Simulation summary

GGA-PBEsol gives Zr3Mn3Ge2Si (P-62m) a bulk modulus B0 of 95 GPa.
PET-OMat-S (machine-learned potential) predicts that Ga2B3N3As2 (Cm) has a bulk modulus B0 of 157 GPa.
GGA-PBEsol predicts that Ca4MgCdP2As2 (Cm) has a bulk modulus B0 of 51 GPa.
GGA-PBEsol predicts that Hf6CuAs2 (P-62m) has a bulk modulus B0 of 143 GPa.
PET-OMat-S (machine-learned potential) gives Pt4Ni3PdAu4Ga4 (I4mm) a bulk modulus B0 of 161 GPa.
r²SCAN gives HgZn2CdS4 (Pm) a bulk modulus B0 of 66 GPa.
SevenNet-l3i5 (machine-learned potential) gives elpasolite Rb2NaCuF6 a bulk modulus B0 of 42 GPa.
GGA-PBEsol gives BaCa2Au2 (I4/mmm) a bulk modulus B0 of 38 GPa.
MACE-MPA-0 (machine-learned potential) predicts that Ir2Al8Ge (C2/m) has a bulk modulus B0 of 148 GPa.
r²SCAN predicts that MgBe7C4 (P-43m) has a bulk modulus B0 of 184 GPa.
SevenNet-l3i5 (machine-learned potential) gives TiNbAlN (P-6m2) a bulk modulus B0 of 175 GPa.
SevenNet-l3i5+D3(BJ) (machine-learned potential) predicts that IrBiS (Pca21) has a bulk modulus B0 of 133 GPa.
EAM (force field) gives Cu4Ni (I4/m) a bulk modulus B0 of 134 GPa.
GGA-PBEsol gives Zr2S (P-3m1) a bulk modulus B0 of 128 GPa.
PET-OMat-S (machine-learned potential) gives SiGe3C4 (Amm2) a bulk modulus B0 of 162 GPa.
PET-OMat-S (machine-learned potential) gives KFeAgF6 (C2) a bulk modulus B0 of 28 GPa.
MACE-MPA-0 (machine-learned potential) gives FePt4Zn (P4/mmm) a bulk modulus B0 of 216 GPa.
rVV10 gives RhMn3Se8 (P-3m1) a bulk modulus B0 of 46 GPa.
MACE-MPA-0+D3(BJ) (machine-learned potential) gives Cs6BiSbTe6 (R3m) a bulk modulus B0 of 11 GPa.
PET-OMat-S (machine-learned potential) predicts that NbNi3 (R-3m) has a bulk modulus B0 of 211 GPa.
PET-OMat-S (machine-learned potential) predicts that PtAgCu2 (P4/mmm) has a bulk modulus B0 of 142 GPa.
GGA-PBEsol predicts that Lu8O8H3F5 (R3m) has a bulk modulus B0 of 143 GPa.
HSE predicts that MgCdSc3Ag (I4/mmm) has a bulk modulus B0 of 68 GPa.
r²SCAN gives Zr8OsRu (P-1) a bulk modulus B0 of 114 GPa.